PBE+D3(BJ) run on ordered Bi2Se0.75S0.25 (space group P3m1) finished: density of states within about 0.4 eV of the Fermi level = 0.407 states/eV per atom
WC run on CsGa7 (space group R-3m), +2% uniaxial strain along [0001], other dimensions held finished: density of states within about 0.4 eV of the Fermi level = 0.209 states/eV per atom
PBE run on Pt4B3 (space group C2/c) finished: density of states within about 0.4 eV of the Fermi level = 0.231 states/eV per atom
r2SCAN run on TiTaGeSi3 (space group C222), -4.5% biaxial strain in the (010) plane finished: density of states within about 0.4 eV of the Fermi level = 0.281 states/eV per atom, energy relative to the unstrained cell = 100.5 meV/atom, mean in-plane stress, positive in tension = -26.19 GPa
r2SCAN run on antiperovskite Mn3GaC (space group Pm-3m), spins alternating (111) planes finished: density of states within about 0.4 eV of the Fermi level = 0.759 states/eV per atom, largest spin moment on one atom = 2.423 μB [experiment: Mn3GaC (cubic perovskite type, Pm-3m): ordered moment = 1.8 μB (for Mn, 4.2 K, antiferromagnetic state, neutron diffraction)]
LDA run on BaFe2S3 (space group Cmcm) finished: density of states within about 0.4 eV of the Fermi level = 0.564 states/eV per atom
PBE+D3(BJ) run on SnMoTe4 (space group P21/m), at 2 GPa finished: density of states within about 0.4 eV of the Fermi level = 0.585 states/eV per atom
PBEsol run on MgAl2 (space group Cmmm) finished: density of states within about 0.4 eV of the Fermi level = 0.384 states/eV per atom
PBE+D3(BJ) run on NbW3S7Se (space group Pm), +1% uniaxial strain along [100] finished: density of states within about 0.4 eV of the Fermi level = 0.231 states/eV per atom, energy relative to the unstrained cell = 1.048 meV/atom, uniaxial stress, positive in tension = 2.080 GPa
PBE+D3(BJ) run on NbTi2MoS8 (space group P-6m2) finished: density of states within about 0.4 eV of the Fermi level = 0.403 states/eV per atom
SCAN run on TaNbW2 (space group C2/m), C2/m order with 67% unlike pairs finished: density of states within about 0.4 eV of the Fermi level = 0.633 states/eV per atom
PBE+D3(BJ) run on TaW3Se5Te3 (space group Pm) (remark: doubtful: the average over energy may be far from the value at the Fermi level itself, and can even change the other way) finished: density of states within about 0.4 eV of the Fermi level = 0.294 states/eV per atom